{"formula": "solid W(C4H6)(CO)4 (C4H6 has SMILES C=CC=C)", "case": "molecular crystal, space group P-1, 2 formula units per primitive cell, hypothetical packing copied from the Cr analogue", "xc": "rev-vdW-DF2", "W-C bond length (avg.) [angstrom]": 2.199, "nearest O–H distance between neighboring molecules [angstrom]": 2.42, "nearest O–C distance between neighboring molecules [angstrom]": 3.06, "nearest C–H distance between neighboring molecules [angstrom]": 2.83, "nearest W–O distance between neighboring molecules [angstrom]": 3.90}
{"formula": "solid W(C8H10)(CO)3 (C8H10 has SMILES Cc1cccc(C)c1)", "case": "molecular crystal, space group P21/m, 2 formula units per primitive cell, hypothetical packing copied from the Cr analogue", "xc": "rev-vdW-DF2", "W-C bond length (avg.) [angstrom]": 2.242, "nearest O–H distance between neighboring molecules [angstrom]": 2.32, "nearest C–H distance between neighboring molecules [angstrom]": 2.62, "nearest O–C distance between neighboring molecules [angstrom]": 3.13, "nearest W–C distance between neighboring molecules [angstrom]": 4.19}
{"formula": "solid W(C4H6)3 (C4H6 has SMILES C=CC=C)", "case": "hypothetical molecular crystal isostructural with the Mo analogue, space group P63/m, 2 f.u. per primitive cell, ordered approximation to a disordered crystal", "xc": "rev-vdW-DF2", "W-C bond length (avg.) [angstrom]": 2.307, "nearest C–H distance between neighboring molecules [angstrom]": 2.76, "nearest H–H distance between neighbouring molecules [angstrom]": 2.29, "nearest C–C distance between neighbouring molecules [angstrom]": 3.67}
{"formula": "solid W(C5Me5)(CF3)(CO)3 (CF3 has SMILES F[C-](F)F)", "case": "molecular crystal, space group Pna21, 4 formula units per primitive cell", "xc": "rev-vdW-DF2", "W-C bond length (avg.) [angstrom]": 2.223, "nearest C–H distance between neighboring molecules [angstrom]": 2.79, "nearest C–C distance between neighbouring molecules [angstrom]": 3.36, "nearest F–H distance between neighboring molecules [angstrom]": 2.52}
{"formula": "solid W(C5H4tBu)2H2", "case": "molecular solid, space group: P-1, formula units per primitive cell: 2, packing: hypothetical, from the Mo analog", "xc": "rev-vdW-DF2", "W-C bond length (avg.) [angstrom]": 2.300, "nearest H–H distance between neighbouring molecules [angstrom]": 2.05, "nearest C–H distance between neighboring molecules [angstrom]": 2.78, "nearest C–C distance between neighbouring molecules [angstrom]": 3.47, "nearest W–C distance between neighboring molecules [angstrom]": 4.25}